compound & symmetry & functional & CIELAB lightness & CIE a* & colour coordinate b* & CIELAB chroma C* \\
\hline
SrPd3O4 & Pm-3n, #223 & DFT (r2SCAN) & 64 & 10 & -4 & 10 \\